Computed values

[MACE-MPA-0 (machine-learned potential)] BaO5TiZr (space group C2/c, #15): Voigt–Reuss–Hill shear modulus = 38.49 GPa, E_VRH = 101.8 GPa, Poisson's ratio νH in the Hill approximation = 0.323, aggregate compressional wave velocity VP = 5.663 km s⁻¹, transverse sound velocity vt of the polycrystalline aggregate = 2.895 km s⁻¹, Debye temperature from elastic constants = 382.3 K